compound	space group	system	method	result
Mg2CuAs2O8	P-1	neutral He interstitial, 26-atom cell	GGA-PBEsol	total magnetization of the cell 2 μB; largest atomic spin magnetic moment 0.626 μB
Hf₂PdSb₃	P4̄m2	Zn_Pd defect, substituted fraction x = 1/4	r²SCAN	substitutional energy 0.41 eV
Co₇CuNi₂	P3m1	Pd_Ni defect (site 2 of 2), with 25% palladium	AM05	density of states within about 0.4 eV of the Fermi energy 0.964 states/eV per atom; spin polarization around the Fermi energy -62.00 %; total magnetization of the cell 25.36 μB; largest atomic spin magnetic moment 1.716 μB
AsClSe	P3m1	-	PET-OMAD-S+D3(BJ) (machine-learned potential)	V/N 22.3 Å³ per atom